Computed values

| compound | case | functional | remark | C_Q (e²qQ/h) of ⁷¹Ga [MHz] | EFG tensor asymmetry |
|---|---|---|---|---|---|
| low-density amorphous InGaZnO$_4$ (4.75 g/cm³) | Ga atom (neighbours O at 1.90, 1.91, 1.95, 2.06 and 2.15 Å; nearest metal In at 3.11 Å; 2.55 Å from the defect) at interstitial H (charge +1; as a hydroxyl; nearest metals Zn at 2.5 Å, Ga at 2.6 Å, Zn at 2.6 Å, In at 2.6 Å and In at 2.8 Å) | LAK on r2SCAN geometries | such values missed their lab check; a learned potential made the glass | 15.4 | 0.28 |